Calculated properties

Compound; Space group; System; Theory; Remark; Result
OsTe2; Pnnm; interstitial H; a hydrogen-like model (on r²SCAN's band mass); a hydrogen-like estimate; "donor transition level below the conduction band minimum 0.01 eV; energy separation between the deepest defect level and the nearest band edge 0.01 eV"
HgPb7; Fm-3m; -; r²SCAN+rVV10; -; net spin moment 0.00 μB per atom
ordered MgSnAs0.5P1.5; C2, #5; indium substituting for tin (In_Sn); a hydrogen-like model (on r²SCAN+rVV10's band mass); a hydrogen-like estimate; "acceptor ionisation energy (EA − EV) 0.06 eV; energy separation between the deepest defect level and the nearest band edge 0.06 eV"
Zr3Sn4Sb2 (zirconium tin antimonide); C2, #5; (111) slab; r2SCAN meta-GGA; -; surface formation energy 1.01 J/m^2
NbSn; Cmcm; -; r2SCAN meta-GGA; -; net spin moment 0.00 μB per atom
Pt6Cu5 intermetallic; P1, #1; -; r2SCAN meta-GGA; -; E_form -0.13 eV per atom
Mn5Al intermetallic; Cmmm, #65; (100) slab; r2SCAN meta-GGA; -; surface formation energy 1.67 J/m^2
Mg4Mo2O9; C2/c; (114) surface; r2SCAN meta-GGA; -; IP 4.50 eV
ZrMoAl6 intermetallic; P4/mmm, #123; (101) slab; r²SCAN+rVV10; -; surface formation energy 1.81 J/m^2
K4Zr5O12; P-3m1; -; r2SCAN meta-GGA; -; "electron polaron level below the CBM 1.12 eV; self-trapping energy of the electron polaron 0.40 eV; energy level below the CBM of an electron self-trapped on Zr 1.12 eV"
RbGeIO6; P312; -; r2SCAN meta-GGA; -; volume per atom 15.7 Å³/atom
Zr32IrTe31 (zirconium iridium telluride); Cm, #8; -; r2SCAN meta-GGA; -; E_form -0.98 eV per atom